DFT results

Formula, Space group, Theory, Remark, ΔE_f [eV per atom]
SrLuAgSSe2, Cmcm, HSE06, doubtful: it includes the strain energy of another functional's geometry, -1.69
NaGaCl3Br, Cc, PBEsol, -, -1.38
Sn2AlAu4Ag, Pmm2, PBEsol, -, -0.08
CaNaP, F-43m, r²SCAN, -, -0.99
MnCrSe4, C2/m, rVV10, -, -0.44
Al12AuPtSr2, I4/mmm, vdW-DF-C09, -, -0.42
NbAlO4, Cmcm, rSCAN, doubtful: it includes the strain energy of another functional's geometry, -2.98
MoSnGe2, Pmc21, mBEEF, doubtful: it includes the strain energy of another functional's geometry, 0.31
LuPt5As, P4/mmm, PBEsol, -, -0.74
Zn4CuAg, C2/m, PET-OMat-S (machine-learned potential), -, -0.04
HgInCsSe2, Cmme, PBEsol, -, -0.43
W4TiSe10, P-3m1, r2SCAN+rVV10, -, -0.51
Au3Ta, Fm-3m, HSE06, -, 0.05
TiCa2O4, I4/mmm, MACE-MPA-0 (machine-learned potential), -, -3.20
GaB5N3P3, Cm, HSE06, doubtful: it includes the strain energy of another functional's geometry, -0.21
TiCu2MgTe4, I-4, MACE-MPA-0 (machine-learned potential), -, -0.42
Al2In2Se3Te, Pm, r2SCAN+D3(BJ), doubtful: it includes the strain energy of another functional's geometry, -0.67
GaIn5As6, P3m1, r²SCAN, -, -0.38
CdAu2SiSe4, I-42m, r²SCAN, -, -0.28
YS2, P21/c, r²SCAN, -, -2.03
Pt8Li, I4/mmm, HSE06, -, -0.23
InBNSb, P3m1, LDA, doubtful: it includes the strain energy of another functional's geometry, 0.17
In2AsSb, Aem2, MACE-MPA-0 (machine-learned potential), -, -0.17
LaRu2SiP, I4mm, r²SCAN, -, -1.08